| Crystal | Symmetry | Case | Method | Remark | Result | observed |
|---|---|---|---|---|---|---|
| Ge3Si | R3m, #160 | point defect Sb_Ge (next to 1 Ge and 3 Si), site fraction 1/21 | DFT-PBEsol | - | calculated widest DOS gap near the Fermi level E_F 0.232 eV; calculated E_gap (HOMO-LUMO) 0.000 eV | - |
| nickel monosilicide(001) surface | Pmmn, #59 | 4.7 Å slab | DFT-PBEsol | - | mean density of states in a window of roughly ±0.2 eV centred on E_F 0.369 states/eV per atom | - |
| CuAlTi2O6 | R3, #146 | point defect Li_i⁰, 40-atom supercell, referenced to the pure elements | DFT (r2SCAN) | - | defect formation energy 0.09 eV | - |
| TiNbSi4 | Amm2, #38 | - | PET-MAD-S 1.6 (machine-learned potential) | without LO-TO splitting | ω_max(Γ) 459 cm⁻¹ | - |
| Cs2PtC2(11-20) surface | P-3m1, #164 | 11.5 Å slab | HSE06@PBE | - | calculated energy band gap 1.56 eV | - |
| Ru2AlGe | P4/mmm | - | AM05 | doubtful | mean density of states in a window of roughly ±0.4 eV centred on E_F 0.437 states/eV per atom | - |
| In4AlP2As3(11-20) surface | R3m, #160 | 8.5 Å slab | DFT (r2SCAN) | - | calculated direct gap E_g,dir 1.444 eV | - |
| demicheleite-(Br) (bismuth thiobromide) | - | point defect Te_Br, 12.5% Te-doped | HSE06+D3(BJ) | doubtful | calculated widest DOS gap near the Fermi level E_F 0.912 eV | undoped BiSBr (SbSI type, Pnma): band gap 1.88 eV |